Calculated properties

crystal; symmetry; case; theory; formation energy [eV/atom]; experimental value
FK; F-43m; -; r2SCAN; -2.80; FK (rock-salt, Fm-3m): formation enthalpy -134.46 kcal/mol
BiNa3O4; P2/c; -; r2SCAN; -1.54; formation enthalpy -288 kcal/mol, or -1.56 eV/atom (298 K)
Ge2O5Sn; P-3; -; r2SCAN+rVV10; -1.76; -
RuN2O7; P2/m; no spin; r2SCAN+rVV10; -0.30; -
CoWBO6; P4/nnc; -; r2SCAN+U; -1.84; -
Ba3Nb2O8; C2/m; -; r2SCAN; -3.17; -
Mg3N4Sc2; P6_3/mmc; -; r2SCAN; -1.39; -
AtBiO2; R-3m; -; r2SCAN; -0.62; -
AlHfPt; F-43m; -; r2SCAN; -0.95; -
C6CaCo6Y5; P-4m2; -; r2SCAN; -0.29; -
AlAuO6W; P222; -; r2SCAN; -1.92; -
ErZn2; P6/mmm; -; r2SCAN; -0.45; -